Calculated properties

Na₂ZnSiSe₄ (P4/nbm) was studied in r2SCAN+rVV10, where its magnetic moment per atom equals 0.00 μ_B/atom. PbSe₂O₅ (lead diselenite) (P2₁/c) was studied in r2SCAN+rVV10, where its magnetic moment per atom equals 0.00 μ_B/atom. TiNb₃In₁₀ (Amm2) was studied in r2SCAN, where its magnetic moment per atom equals 0.00 μ_B/atom. Sc₃Ga₅O₁₂ (P2₁/m) was studied in HSE06, where its magnetic moment per atom equals 0.00 μ_B/atom. WMoO₆ (P3) was studied in r2SCAN, where its magnetic moment per atom equals 0.00 μ_B/atom. Mn₂Fe₅O₂N₆ (R3m) was studied in r2SCAN, where its magnetic moment per atom equals 0.00 μ_B/atom. Within r2SCAN, RbRhGe (P4/nmm) is found to have a magnetic moment per atom of 0.00 μ_B/atom. Within r2SCAN+rVV10, Na5In4I9 (I4/mmm) is found to have a magnetic moment per atom of 0.00 μ_B/atom. Ni9V2O12 (C2/m) was studied in r2SCAN+U, where its magnetic moment per atom equals 0.26 μ_B/atom. Hf6Ta19C21N6 (P-31m) was studied in r2SCAN, where its magnetic moment per atom equals 0.00 μ_B/atom. Within r2SCAN+rVV10, BiZnO₂Cl (P2₁/m) is found to have a magnetic moment per atom of 0.00 μ_B/atom. Within HSEsol, Zn₂AuGaTe₄ (I4̄2m) is found to have a magnetic moment per atom of 0.00 μ_B/atom.